DFT results

Calculations on Ti-alloyed polar Pca2₁ Hf0.5Zr0.5O2 with Ti on 6.25% of cation sites (in-plane lattice fixed to the polar phase's (111) plane at +2% biaxial strain, most stable orientation of this phase, one Hf15Zr15Ti2O64 special quasirandom structure) with HSE06 on r2SCAN+rVV10 geometries (remark: not checked against measurements) yield a shift of the highest occupied level from its position in the polar Pca2_1 film, using anion alignment of 0.00 eV and a conduction-band offset relative to the polar Pca21 film (anion-aligned) of 0.00 eV.
Calculations on antipolar Pbca-HfO2 with 6.25% of the host cations replaced by cerium (in-plane lattice fixed to the polar phase's (001) plane at +2% biaxial strain, most stable orientation of this phase, one Hf30Ce2O64 special quasirandom structure) with HSE06 on r2SCAN+rVV10 geometries (remark: not checked against measurements) yield a shift of the highest occupied level from its position in the polar Pca2_1 film, using anion alignment of -0.11 eV and a conduction-band offset relative to the polar Pca21 film (anion-aligned) of 0.07 eV.
Calculations on ZrO2 in the tetragonal P42/nmc phase with 6.25% titanium substitution on the cation sublattice (in-plane lattice fixed to the polar phase's (001) plane at -1% biaxial strain, most stable orientation of this phase, one Zr30Ti2O64 special quasirandom structure) with HSE06 on r2SCAN+rVV10 geometries (remark: not checked against measurements) yield a shift of the highest occupied level from its position in the polar Pca2_1 film, using anion alignment of -0.15 eV and a conduction-band offset relative to the polar Pca21 film (anion-aligned) of 0.29 eV.
Calculations on polar orthorhombic (Pca21) Hf0.5Zr0.5O2 with Ca on 3.12% of the cation sites and compensating vacancies on 1.56% of the O sites (in-plane lattice fixed to the polar phase's (111) plane at +2% biaxial strain, most stable orientation of this phase, one Zr16Hf15CaO63 special quasirandom structure) with HSE06 on r2SCAN+rVV10 geometries (remark: not checked against measurements) yield a shift of the highest occupied level from its position in the polar Pca2_1 film, using anion alignment of 0.00 eV and a conduction-band offset relative to the polar Pca21 film (anion-aligned) of 0.00 eV.
Calculations on monoclinic P21/c HfO2 with 3.12% cation-site Sr doping and 1.56% of O sites vacant for charge compensation (in-plane lattice fixed to the polar phase's (111) plane at +3% biaxial strain, most stable orientation of this phase, one Hf31SrO63 special quasirandom structure) with HSE06 on r2SCAN+rVV10 geometries (remark: not checked against measurements) yield a shift of the highest occupied level from its position in the polar Pca2_1 film, using anion alignment of -0.05 eV and a conduction-band offset relative to the polar Pca21 film (anion-aligned) of -0.08 eV.
With HSE06 on r2SCAN+rVV10 geometries, we obtain for P42/nmc-phase Hf0.5Zr0.5O2 whose cation sites are 6.25% Sc and whose O sites are 1.56% vacant, the vacancies compensating the dopant (in-plane lattice fixed to the polar phase's (111) plane at -3% biaxial strain, most stable orientation of this phase, one Hf15Zr15Sc2O63 special quasirandom structure) (remark: not checked against measurements; the tetragonal cell is distorted, and is tetragonal only on average) a shift of the highest occupied level from its position in the polar Pca2_1 film, using anion alignment of -0.12 eV and a conduction-band offset relative to the polar Pca21 film (anion-aligned) of 0.03 eV.
With HSE06 on r2SCAN+rVV10 geometries, we obtain for polar orthorhombic (Pca21) HfO2 with Ti on 6.25% of the cation sites (clamped to the polar phase's (001) plane at -1% biaxial strain, in its own lowest orientation, one quasi-random Hf30Ti2O64 cell) (remark: not checked against measurements) a shift of the highest occupied level from its position in the polar Pca2_1 film, using anion alignment of 0.00 eV and a conduction-band offset relative to the polar Pca21 film (anion-aligned) of 0.00 eV.
With HSE06 on r2SCAN+rVV10 geometries, we obtain for ZrO2 in the antipolar orthorhombic phase, space group Pbca (No. 61) (+1% biaxial strain relative to the polar phase's (001) plane, lowest-energy orientation for this phase) (remark: not checked against measurements) a shift of the highest occupied level from its position in the polar Pca2_1 film, using anion alignment of -0.13 eV and a conduction-band offset relative to the polar Pca21 film (anion-aligned) of -0.19 eV.
Calculations on antipolar Pbca-Hf0.5Zr0.5O2 with 6.25% of the host cations replaced by aluminum and 1.56% of the oxygen sites left vacant to compensate (in-plane lattice fixed to the polar phase's (001) plane at +2% biaxial strain, most stable orientation of this phase, one Hf15Zr15Al2O63 special quasirandom structure) with HSE06 on r2SCAN+rVV10 geometries (remark: not checked against measurements) yield a shift of the highest occupied level from its position in the polar Pca2_1 film, using anion alignment of 0.03 eV and a conduction-band offset relative to the polar Pca21 film (anion-aligned) of 0.27 eV.
Calculations on monoclinic P21/c ZrO2 with 3.12% cation-site Sr doping and 1.56% of O sites vacant for charge compensation (in-plane lattice fixed to the polar phase's (001) plane at +2% biaxial strain, most stable orientation of this phase, one Zr31SrO63 special quasirandom structure) with HSE06 on r2SCAN+rVV10 geometries (remark: not checked against measurements) yield a shift of the highest occupied level from its position in the polar Pca2_1 film, using anion alignment of 0.04 eV and a conduction-band offset relative to the polar Pca21 film (anion-aligned) of 0.27 eV.
With HSE06 on r2SCAN+rVV10 geometries, we obtain for polar orthorhombic (Pca21) ZrO2 with Ba on 3.12% of the cation sites and compensating vacancies on 1.56% of the O sites (in-plane lattice fixed to the polar phase's (001) plane at -3% biaxial strain, most stable orientation of this phase, one Zr31BaO63 special quasirandom structure) (remark: not checked against measurements) a shift of the highest occupied level from its position in the polar Pca2_1 film, using anion alignment of -0.13 eV and a conduction-band offset relative to the polar Pca21 film (anion-aligned) of -0.12 eV.
Calculations on antipolar Pbca-HfO2 with 6.25% of the host cations replaced by silicon (in-plane lattice fixed to the polar phase's (111) plane at +1% biaxial strain, most stable orientation of this phase, one Hf30Si2O64 special quasirandom structure) with HSE06 on r2SCAN+rVV10 geometries (remark: not checked against measurements) yield a shift of the highest occupied level from its position in the polar Pca2_1 film, using anion alignment of 0.15 eV and a conduction-band offset relative to the polar Pca21 film (anion-aligned) of -0.38 eV.
With HSE06 on r2SCAN+rVV10 geometries, we obtain for monoclinic (P21/c) Hf0.5Zr0.5O2 with Gd on 6.25% of the cation sites and compensating vacancies on 1.56% of the O sites (clamped to the polar phase's (001) plane at -3% biaxial strain, in its own lowest orientation, one quasi-random Hf15Zr15Gd2O63 cell) (remark: not checked against measurements; 4f levels left out) a shift of the highest occupied level from its position in the polar Pca2_1 film, using anion alignment of -0.09 eV and a conduction-band offset relative to the polar Pca21 film (anion-aligned) of 0.29 eV.
Calculations on tetragonal (P42/nmc) Hf0.5Zr0.5O2 with Mg on 3.12% of the cation sites and compensating vacancies on 1.56% of the O sites (clamped to the polar phase's (001) plane at -1% biaxial strain, in its own lowest orientation, one quasi-random Zr16Hf15MgO63 cell) with HSE06 on r2SCAN+rVV10 geometries (remark: not checked against measurements) yield a shift of the highest occupied level from its position in the polar Pca2_1 film, using anion alignment of -0.07 eV and a conduction-band offset relative to the polar Pca21 film (anion-aligned) of 0.39 eV.
Calculations on Ce-doped monoclinic Hf0.5Zr0.5O2 (P21/c) with 6.25% of cation sites substituted (in-plane lattice fixed to the polar phase's (111) plane at -1% biaxial strain, most stable orientation of this phase, one Hf15Zr15Ce2O64 special quasirandom structure) with HSE06 on r2SCAN+rVV10 geometries (remark: not checked against measurements; the monoclinic phase is strongly distorted) yield a shift of the highest occupied level from its position in the polar Pca2_1 film, using anion alignment of -0.16 eV and a conduction-band offset relative to the polar Pca21 film (anion-aligned) of -0.05 eV.
With HSE06 on r2SCAN+rVV10 geometries, we obtain for the noncentrosymmetric orthorhombic Pca2₁ polymorph of Hf0.5Zr0.5O2 (in-plane lattice fixed to the polar phase's (001) plane at -1% biaxial strain, most stable orientation of this phase, one Hf16Zr16O64 special quasirandom structure) (remark: not checked against measurements) a shift of the highest occupied level from its position in the polar Pca2_1 film, using anion alignment of 0.00 eV and a conduction-band offset relative to the polar Pca21 film (anion-aligned) of 0.00 eV.
Calculations on monoclinic P21/c HfO2 with 3.12% cation-site Mg doping and 1.56% of O sites vacant for charge compensation (in-plane lattice fixed to the polar phase's (001) plane at -3% biaxial strain, most stable orientation of this phase, one Hf31MgO63 special quasirandom structure) with HSE06 on r2SCAN+rVV10 geometries (remark: not checked against measurements) yield a shift of the highest occupied level from its position in the polar Pca2_1 film, using anion alignment of -0.06 eV and a conduction-band offset relative to the polar Pca21 film (anion-aligned) of 0.13 eV.
With HSE06 on r2SCAN+rVV10 geometries, we obtain for P42/nmc-phase HfO2 whose cation sites are 6.25% Al and whose O sites are 1.56% vacant, the vacancies compensating the dopant (in-plane lattice fixed to the polar phase's (111) plane at 0% biaxial strain, most stable orientation of this phase, one Hf30Al2O63 special quasirandom structure) (remark: not checked against measurements; the tetragonal cell is distorted, and is tetragonal only on average) a shift of the highest occupied level from its position in the polar Pca2_1 film, using anion alignment of -0.07 eV and a conduction-band offset relative to the polar Pca21 film (anion-aligned) of 0.42 eV.
Calculations on HfO2 in the antipolar orthorhombic phase, space group Pbca (No. 61) (-2% biaxial strain relative to the polar phase's (001) plane, lowest-energy orientation for this phase) with HSE06 on r2SCAN+rVV10 geometries (remark: not checked against measurements) yield a shift of the highest occupied level from its position in the polar Pca2_1 film, using anion alignment of -0.18 eV and a conduction-band offset relative to the polar Pca21 film (anion-aligned) of -0.29 eV.
Calculations on antipolar Pbca-ZrO2 with 6.25% of the host cations replaced by gadolinium and 1.56% of the oxygen sites left vacant to compensate (in-plane lattice fixed to the polar phase's (111) plane at +1% biaxial strain, most stable orientation of this phase, one Zr30Gd2O63 special quasirandom structure) with HSE06 on r2SCAN+rVV10 geometries (remark: not checked against measurements; 4f levels left out) yield a shift of the highest occupied level from its position in the polar Pca2_1 film, using anion alignment of -0.09 eV and a conduction-band offset relative to the polar Pca21 film (anion-aligned) of -0.13 eV.
With HSE06 on r2SCAN+rVV10 geometries, we obtain for tetragonal (P42/nmc) Hf0.5Zr0.5O2 with Y on 6.25% of the cation sites and compensating vacancies on 1.56% of the O sites (clamped to the polar phase's (001) plane at -1% biaxial strain, in its own lowest orientation, one quasi-random Hf15Zr15Y2O63 cell) (remark: not checked against measurements) a shift of the highest occupied level from its position in the polar Pca2_1 film, using anion alignment of -0.08 eV and a conduction-band offset relative to the polar Pca21 film (anion-aligned) of 0.79 eV.
Calculations on polar orthorhombic (Pca21) Hf0.5Zr0.5O2 with La on 6.25% of the cation sites and compensating vacancies on 1.56% of the O sites (clamped to the polar phase's (001) plane at -3% biaxial strain, in its own lowest orientation, one quasi-random Hf15Zr15La2O63 cell) with HSE06 on r2SCAN+rVV10 geometries (remark: not checked against measurements) yield a shift of the highest occupied level from its position in the polar Pca2_1 film, using anion alignment of -0.10 eV and a conduction-band offset relative to the polar Pca21 film (anion-aligned) of -0.26 eV.
Calculations on antipolar Pbca-ZrO2 with 6.25% of the host cations replaced by silicon (in-plane lattice fixed to the polar phase's (001) plane at -3% biaxial strain, most stable orientation of this phase, one Zr30Si2O64 special quasirandom structure) with HSE06 on r2SCAN+rVV10 geometries (remark: not checked against measurements) yield a shift of the highest occupied level from its position in the polar Pca2_1 film, using anion alignment of 0.01 eV and a conduction-band offset relative to the polar Pca21 film (anion-aligned) of -0.25 eV.
Calculations on polar orthorhombic (Pca21) ZrO2 with Mg on 3.12% of the cation sites and compensating vacancies on 1.56% of the O sites (in-plane lattice fixed to the polar phase's (111) plane at -3% biaxial strain, most stable orientation of this phase, one Zr31MgO63 special quasirandom structure) with HSE06 on r2SCAN+rVV10 geometries (remark: not checked against measurements) yield a shift of the highest occupied level from its position in the polar Pca2_1 film, using anion alignment of 0.00 eV and a conduction-band offset relative to the polar Pca21 film (anion-aligned) of -0.01 eV.
Calculations on polar orthorhombic (Pca21) HfO2 with Ba on 3.12% of the cation sites and compensating vacancies on 1.56% of the O sites (in-plane lattice fixed to the polar phase's (111) plane at -2% biaxial strain, most stable orientation of this phase, one Hf31BaO63 special quasirandom structure) with HSE06 on r2SCAN+rVV10 geometries (remark: not checked against measurements) yield a shift of the highest occupied level from its position in the polar Pca2_1 film, using anion alignment of 0.00 eV and a conduction-band offset relative to the polar Pca21 film (anion-aligned) of 0.00 eV.
Calculations on P42/nmc-phase ZrO2 whose cation sites are 6.25% Sc and whose O sites are 1.56% vacant, the vacancies compensating the dopant (in-plane lattice fixed to the polar phase's (111) plane at -3% biaxial strain, most stable orientation of this phase, one Zr30Sc2O63 special quasirandom structure) with HSE06 on r2SCAN+rVV10 geometries (remark: not checked against measurements; the tetragonal cell is distorted, and is tetragonal only on average) yield a shift of the highest occupied level from its position in the polar Pca2_1 film, using anion alignment of -0.09 eV and a conduction-band offset relative to the polar Pca21 film (anion-aligned) of 0.45 eV.
Calculations on monoclinic (P21/c) ZrO2 with Ca on 3.12% of the cation sites and compensating vacancies on 1.56% of the O sites (clamped to the polar phase's (001) plane at +1% biaxial strain, in its own lowest orientation, one quasi-random Zr31CaO63 cell) with HSE06 on r2SCAN+rVV10 geometries (remark: not checked against measurements) yield a shift of the highest occupied level from its position in the polar Pca2_1 film, using anion alignment of -0.07 eV and a conduction-band offset relative to the polar Pca21 film (anion-aligned) of 0.16 eV.
With HSE06 on r2SCAN+rVV10 geometries, we obtain for monoclinic P21/c HfO2 with 3.12% cation-site Ca doping and 1.56% of O sites vacant for charge compensation (in-plane lattice fixed to the polar phase's (001) plane at +1% biaxial strain, most stable orientation of this phase, one Hf31CaO63 special quasirandom structure) (remark: not checked against measurements) a shift of the highest occupied level from its position in the polar Pca2_1 film, using anion alignment of -0.04 eV and a conduction-band offset relative to the polar Pca21 film (anion-aligned) of 0.22 eV.
Calculations on polar orthorhombic (Pca21) ZrO2 with Al on 6.25% of the cation sites and compensating vacancies on 1.56% of the O sites (in-plane lattice fixed to the polar phase's (001) plane at -3% biaxial strain, most stable orientation of this phase, one Zr30Al2O63 special quasirandom structure) with HSE06 on r2SCAN+rVV10 geometries (remark: not checked against measurements) yield a shift of the highest occupied level from its position in the polar Pca2_1 film, using anion alignment of -0.18 eV and a conduction-band offset relative to the polar Pca21 film (anion-aligned) of -0.24 eV.
With HSE06 on r2SCAN+rVV10 geometries, we obtain for Ge-doped monoclinic Hf0.5Zr0.5O2 (P21/c) with 6.25% of cation sites substituted (in-plane lattice fixed to the polar phase's (111) plane at +1% biaxial strain, most stable orientation of this phase, one Hf15Zr15Ge2O64 special quasirandom structure) (remark: not checked against measurements; the monoclinic phase is strongly distorted) a shift of the highest occupied level from its position in the polar Pca2_1 film, using anion alignment of -0.15 eV and a conduction-band offset relative to the polar Pca21 film (anion-aligned) of -0.04 eV.
Calculations on ZrO2 in the tetragonal P42/nmc phase with 6.25% cerium substitution on the cation sublattice (in-plane lattice fixed to the polar phase's (001) plane at 0% biaxial strain, most stable orientation of this phase, one Zr30Ce2O64 special quasirandom structure) with HSE06 on r2SCAN+rVV10 geometries (remark: not checked against measurements) yield a shift of the highest occupied level from its position in the polar Pca2_1 film, using anion alignment of -0.21 eV and a conduction-band offset relative to the polar Pca21 film (anion-aligned) of 0.08 eV.
Calculations on Ge-alloyed polar Pca2₁ ZrO2 with Ge on 6.25% of cation sites (in-plane lattice fixed to the polar phase's (111) plane at -1% biaxial strain, most stable orientation of this phase, one Zr30Ge2O64 special quasirandom structure) with HSE06 on r2SCAN+rVV10 geometries (remark: not checked against measurements) yield a shift of the highest occupied level from its position in the polar Pca2_1 film, using anion alignment of 0.00 eV and a conduction-band offset relative to the polar Pca21 film (anion-aligned) of 0.00 eV.